First-principles data

Task: estimate the r2SCAN+U result for NiTiGe$_{2}$O$_{7}$ in P1.
Answer: lead of parallel spins over the best other order -0.6 meV per magnetic atom

Task: estimate the r2SCAN+U result for WMo$_{2}$O$_{6}$ in P-31m.
Answer: lead of parallel spins over the best other order -377.1 meV per magnetic atom

Q: What does r2SCAN+U give for K$_{2}$FeO$_{3}$ in C2/c?
A: The lead of parallel spins over the best other order is -62 meV per magnetic atom.

Task: estimate the r2SCAN meta-GGA result for Ti6Fe7 in I4/mmm (remark: the magnetic order is undecided).
Answer: lead of parallel spins over the best other order 0.0 meV per magnetic atom

Q: What does r2SCAN+U give for BaPb3Fe2Nb2O12 in P42nm?
A: The lead of parallel spins over the best other order is -13 meV per magnetic atom.

Task: estimate the r2SCAN+U result for Ti5V2O13 in P-1.
Answer: lead of parallel spins over the best other order -3 meV per magnetic atom

Q: What does r2SCAN+U give for Mn2PtO6 in Pbcn?
A: The lead of parallel spins over the best other order is -9 meV per magnetic atom.

Task: estimate the r2SCAN meta-GGA result for Mg$_{3}$Zn$_{3}$Mn$_{2}$Mo$_{7}$ON$_{14}$ in P3m1.
Answer: lead of parallel spins over the best other order -170 meV per magnetic atom

Q: What does r2SCAN+U give for Cs$_{3}$NiO$_{3}$ in P-1?
A: The lead of parallel spins over the best other order is -1.3 meV per magnetic atom.